First-principles data

According to PBEsol on HSE06 geometries, a pair made of an O atom occupying a N lattice site and an Al atom occupying a B lattice site (O_N–Al_B) in h-BN (at the measured lattice, charge 0, spin 1/2, about Cs symmetry, nucleus: B with 3 N at 1.44 to 1.45 Å, 2.56 Å from the atom with the most spin, mean of 2 alike) has an isotropic ¹¹B hyperfine coupling constant of -0.28 MHz, a dipolar hyperfine coupling T of ¹¹B (A∥ = a_iso + 2T) of -1.26 MHz, a CQ(¹¹B) of 3.35 MHz and a site spin magnetisation (Voronoi-cell integration) of 0.024 electrons.